Formula, System, Method, Remark, Sliding barrier (out of AbBcA BcAaB stacking) [meV per unit cell], Sliding barrier per area (out of AbBcA BcAaB stacking) [meV/Å²], Sliding barrier (out of AbBcA CaBbC stacking) [meV per unit cell]
bilayer of α-In2Se3 (fourfold side up) on α-In2Se3 (fourfold side down) sliding from AbBcA BcAaB to AbBcA CaBbC stacking, "stacking written from the bottom layer up, anion sites capitalized", r2SCAN+rVV10, not checked against measurements; a change to the β form may be easier than sliding, 24.57, 1.749, 18.84